## SrMg3Rh in P21/m
r2SCAN meta-GGA results
plasma frequency: 3.85 eV
rms Fermi velocity: 5.19 ×10⁵ m/s
resistivity times mean free path: 18.7 ×10⁻¹⁶ Ω m²
lowest plasma frequency: 3.32 eV
highest plasma frequency: 4.42 eV
resistivity times mean free path along best axis: 14.9 ×10⁻¹⁶ Ω m²

## Nb$_{3}$V$_{8}$Mo in P3m1, #156
r2SCAN meta-GGA results
plasma frequency: 2.93 eV
rms Fermi velocity: 2.81 ×10⁵ m/s
resistivity times mean free path: 17.2 ×10⁻¹⁶ Ω m²
lowest plasma frequency: 2.13 eV
highest plasma frequency: 3.26 eV
resistivity times mean free path along best axis: 14.3 ×10⁻¹⁶ Ω m²